formula & case & method & remark & energy referenced to the AbA Ba stacking configuration [meV per unit cell] & distance from the top atomic plane of the lower layer to the bottom atomic plane of the upper layer [Å] & electrostatic potential of the top vacuum region relative to the bottom one [mV] & rigid-layer shear mode frequency [1/cm] & LB mode frequency (rigid-layer approximation) [1/cm] \\
\hline
a bilayer of boron phosphide on WSSe (Se-W-S from the bottom) in AbA Cb stacking & sites lettered from the bottom, anions in capitals, strained to a common lattice & DFT (LDA) & not checked against measurements & -28.64 & 3.175 & -443.8 & 30.8 & 57.0 \\